Sr-Sc-Ag compound SrScAg2 (P4/mmm, No. 123)
functional: PBEsol
bulk resistivity × MFP, basal plane: 10.07 10⁻¹⁶ Ω m²
ρλ figure of merit for c-axis transport: 14.53 10⁻¹⁶ Ω m²
VRH Poisson's ratio: 0.305
isotropic aggregate VP: 3.713 km s⁻¹
polycrystalline transverse sound velocity: 1.967 km s⁻¹
ΘD (elastic): 229.0 K

SrMgZn2Ga2 (P-3m1)
functional: PBEsol
bulk resistivity × MFP, basal plane: 14.24 10⁻¹⁶ Ω m²
ρλ figure of merit for c-axis transport: 16.96 10⁻¹⁶ Ω m²
VRH Poisson's ratio: 0.257
isotropic aggregate VP: 4.283 km s⁻¹
polycrystalline transverse sound velocity: 2.451 km s⁻¹
ΘD (elastic): 298.0 K

WPtCu (P-6m2)
functional: optB88-vdW
bulk resistivity × MFP, basal plane: 16.09 10⁻¹⁶ Ω m²
ρλ figure of merit for c-axis transport: 7.563 10⁻¹⁶ Ω m²

Pt-Pd compound PtPd5 (P-6m2, No. 187)
functional: PBEsol
bulk resistivity × MFP, basal plane: 3.863 10⁻¹⁶ Ω m²
ρλ figure of merit for c-axis transport: 6.606 10⁻¹⁶ Ω m²
VRH Poisson's ratio: 0.393
isotropic aggregate VP: 4.543 km s⁻¹
polycrystalline transverse sound velocity: 1.910 km s⁻¹
ΘD (elastic): 262.6 K

Pd (Fm-3m), +1.5% biaxial strain in the (111) plane
functional: r2SCAN
bulk resistivity × MFP, basal plane: 4.844 10⁻¹⁶ Ω m²
ρλ figure of merit for c-axis transport: 3.697 10⁻¹⁶ Ω m²
energy relative to the unstrained structure: 4.854 meV per atom
average in-plane stress (tensile positive): 3.469 GPa

LaPt2Zn3 (P6/mmm)
functional: PBEsol
bulk resistivity × MFP, basal plane: 18.04 10⁻¹⁶ Ω m²
ρλ figure of merit for c-axis transport: 6.043 10⁻¹⁶ Ω m²
VRH Poisson's ratio: 0.336
isotropic aggregate VP: 4.101 km s⁻¹
polycrystalline transverse sound velocity: 2.040 km s⁻¹
ΘD (elastic): 261.6 K

Cu-Pd compound CuPd (P3m1, No. 156)
functional: PBEsol
bulk resistivity × MFP, basal plane: 6.481 10⁻¹⁶ Ω m²
ρλ figure of merit for c-axis transport: 13.91 10⁻¹⁶ Ω m²

rock-salt ZrN (Fm-3m), -3% uniaxial strain along [111]
functional: r2SCAN
bulk resistivity × MFP, basal plane: 6.842 10⁻¹⁶ Ω m²
ρλ figure of merit for c-axis transport: 6.944 10⁻¹⁶ Ω m²
energy relative to the unstrained structure: 11.66 meV per atom
applied uniaxial stress (σ > 0 for tension): -10.12 GPa

calcium diazenide (CaN2) (I4/mmm, No. 139)
functional: vdW-DF-C09
bulk resistivity × MFP, basal plane: 13.38 10⁻¹⁶ Ω m²
ρλ figure of merit for c-axis transport: 6.265 10⁻¹⁶ Ω m²

Ag-Cu-Sn compound Ag2CuSn (P4/mmm, No. 123)
functional: r2SCAN
bulk resistivity × MFP, basal plane: 9.043 10⁻¹⁶ Ω m²
ρλ figure of merit for c-axis transport: 9.395 10⁻¹⁶ Ω m²

NiAu3 (I4/mmm)
functional: r2SCAN
bulk resistivity × MFP, basal plane: 9.309 10⁻¹⁶ Ω m²
ρλ figure of merit for c-axis transport: 8.953 10⁻¹⁶ Ω m²

YCuIn (P63/mmc)
functional: r2SCAN
bulk resistivity × MFP, basal plane: 20.02 10⁻¹⁶ Ω m²
ρλ figure of merit for c-axis transport: 7.579 10⁻¹⁶ Ω m²
VRH Poisson's ratio: 0.260
isotropic aggregate VP: 4.444 km s⁻¹
polycrystalline transverse sound velocity: 2.532 km s⁻¹
ΘD (elastic): 301.1 K

HfCoGe2Si2 (R3m, No. 160)
functional: PBEsol
bulk resistivity × MFP, basal plane: 21.01 10⁻¹⁶ Ω m²
ρλ figure of merit for c-axis transport: 15.96 10⁻¹⁶ Ω m²
VRH Poisson's ratio: 0.281
isotropic aggregate VP: 5.528 km s⁻¹
polycrystalline transverse sound velocity: 3.053 km s⁻¹
ΘD (elastic): 403.0 K

W-Ir-Co compound W2IrCo (I4/mmm, No. 139)
functional: r2SCAN
bulk resistivity × MFP, basal plane: 7.754 10⁻¹⁶ Ω m²
ρλ figure of merit for c-axis transport: 9.530 10⁻¹⁶ Ω m²

YZrPSe (R3m, No. 160)
functional: r2SCAN
bulk resistivity × MFP, basal plane: 35.30 10⁻¹⁶ Ω m²
ρλ figure of merit for c-axis transport: 91.53 10⁻¹⁶ Ω m²

Ti-Zr compound TiZr3 (P4/mmm, No. 123), cell parameters taken from TiTa3
functional: r2SCAN
bulk resistivity × MFP, basal plane: 6.284 10⁻¹⁶ Ω m²
ρλ figure of merit for c-axis transport: 5.630 10⁻¹⁶ Ω m²

YTiSb (P4/nmm)
functional: PBEsol
bulk resistivity × MFP, basal plane: 12.31 10⁻¹⁶ Ω m²
ρλ figure of merit for c-axis transport: 42.50 10⁻¹⁶ Ω m²
VRH Poisson's ratio: 0.284
isotropic aggregate VP: 4.974 km s⁻¹
polycrystalline transverse sound velocity: 2.734 km s⁻¹
ΘD (elastic): 321.4 K

Zr-Ta-Mo compound ZrTa2Mo (P4/mmm, No. 123)
functional: r2SCAN
bulk resistivity × MFP, basal plane: 6.189 10⁻¹⁶ Ω m²
ρλ figure of merit for c-axis transport: 11.03 10⁻¹⁶ Ω m²

Pd-Ni-Sn compound PdNiSn2 (P4/mmm, No. 123)
functional: r2SCAN
bulk resistivity × MFP, basal plane: 10.17 10⁻¹⁶ Ω m²
ρλ figure of merit for c-axis transport: 9.154 10⁻¹⁶ Ω m²

calcium copper germanide CaCuGe (P-6m2, No. 187), cell parameters taken from SrCuGe
functional: r2SCAN
bulk resistivity × MFP, basal plane: 11.60 10⁻¹⁶ Ω m²

La-Ag-Al compound LaAg2Al2 (I4/mmm, No. 139)
functional: PBEsol
bulk resistivity × MFP, basal plane: 13.29 10⁻¹⁶ Ω m²
ρλ figure of merit for c-axis transport: 9.524 10⁻¹⁶ Ω m²
VRH Poisson's ratio: 0.337
isotropic aggregate VP: 4.399 km s⁻¹
polycrystalline transverse sound velocity: 2.182 km s⁻¹
ΘD (elastic): 264.7 K

fcc Ca (Fm-3m), +1.5% uniaxial strain along [111]
functional: PBEsol
bulk resistivity × MFP, basal plane: 11.43 10⁻¹⁶ Ω m²
ρλ figure of merit for c-axis transport: 12.91 10⁻¹⁶ Ω m²
energy relative to the unstrained structure: 0.991 meV per atom
applied uniaxial stress (σ > 0 for tension): 0.532 GPa

Ca-Sc-In compound CaSc2In3 (P4/mmm, No. 123)
functional: PBEsol
bulk resistivity × MFP, basal plane: 15.99 10⁻¹⁶ Ω m²
ρλ figure of merit for c-axis transport: 33.16 10⁻¹⁶ Ω m²
VRH Poisson's ratio: 0.324

Zr-Rh-Pt compound ZrRhPt (P63/mmc, No. 194)
functional: PBEsol
bulk resistivity × MFP, basal plane: 18.68 10⁻¹⁶ Ω m²
ρλ figure of merit for c-axis transport: 10.00 10⁻¹⁶ Ω m²
VRH Poisson's ratio: 0.385
isotropic aggregate VP: 4.665 km s⁻¹
polycrystalline transverse sound velocity: 2.020 km s⁻¹
ΘD (elastic): 268.5 K